H2 adsorbed on Cl-precovered Ru(0001) with 6.9 Cl atoms per nm² (1.02 nm² cell) was studied in r²SCAN+rVV10//rev-vdW-DF2 (remark: the same calculation in rev-vdW-DF2 missed its lab check on clean surfaces; it may split as it lands; it binds differently on the clean surface), where its change in adsorption energy from the clean surface (positive if weaker) equals 0.64 eV.
Within r²SCAN+rVV10//rev-vdW-DF2, N2 adsorbed on Cl-precovered Rh(111) with 7.0 Cl atoms per nm² (1.01 nm² cell) (remark: the same calculation in rev-vdW-DF2 missed its lab check on clean surfaces; the slab's lower magnetic state isn't used; it binds differently on the clean surface) is found to have a change in adsorption energy from the clean surface (positive if weaker) of 0.64 eV.